Compound	Space group	Theory	Remark	Result
Fe₂CoGe	P4/mmm	PET-OMat-S (machine-learned potential)	-	frequency of the lowest Γ-point optical mode (negative values denote imaginary frequencies) 150.7 1/cm
ZrSnTe	P4/nmm	PBEsol	without LO-TO splitting	ω_max(Γ) 216 1/cm